Simulation summary

| crystal | symmetry | case | theory | result |
|---|---|---|---|---|
| (001) tetragonal Pb2CsCl5 surface | - | terminated by half a plane of Cs over 2 Cl, from the bulk band edges | r2SCAN+rVV10 | ionization energy 5.53 eV |
| Ag3PSe4 | Pmn2_1 | - | DFT-r2SCAN | volume 24.4 Å³/atom |